DFT results

At the HSE06 on r²SCAN+rVV10 geometries level, an unsupported (111) nanosheet comprising 4 cationic layers of c-HfO2 (Fm-3m) (bare slab, symmetry preserved) (remark: not checked against measurements; keeps its phase only while its symmetry is held; the k-mesh can miss a band edge) shows an average ionization potential of the two surfaces of 7.90 eV, an electron affinity referenced to the mean vacuum level of the two surfaces of 2.25 eV and a theoretical energy gap (counting any surface states) of 5.7 eV.

According to r²SCAN+rVV10, a slab model of the tetragonal ZrO2 (112) surface (P42/nmc, free-standing, 10 cation layers) (indexed with a = 3.6 Å, b = 3.6 Å, c = 5.2 Å, no adsorbates) (remark: not checked against measurements; the k-mesh can miss a band edge) has an average ionization potential of the two surfaces of 6.33 eV, an electron affinity referenced to the mean vacuum level of the two surfaces of 2.37 eV and a theoretical energy gap (counting any surface states) of 4.0 eV.

At the one-shot HSE06 on r²SCAN+rVV10 orbitals and geometries level, a free-standing Hf0.5Zr0.5O2 slab (parent phase: monoclinic P21/c, orientation: (001), cation layers: 2) (alternately stacked Hf and Zr planes, 2 F replacing one O at a coverage of 2 substitution(s) per 27 Å² cell on each face) (remark: not checked against measurements; the k-mesh can miss a band edge) shows an ionisation energy on the higher-vacuum-level side of 10.80 eV, an ionization energy of the surface with the lower vacuum level of 10.69 eV, an electron affinity (EA) at the higher-vacuum-level face of 4.30 eV, an electron affinity relative to the lower of the film's two vacuum levels of 4.19 eV and a theoretical energy gap (counting any surface states) of 6.5 eV.

According to r²SCAN+rVV10, a free-standing rock-salt (Fm-3m) MgO(100) slab with 8 cation layers (bare slab, in-plane cell relaxed, areas from the unrelaxed cell) (remark: the same calculation in HSE06 missed its lab check; the k-mesh can miss a band edge) has an IE from the bulk valence band edge (two-face mean) of 5.39 eV.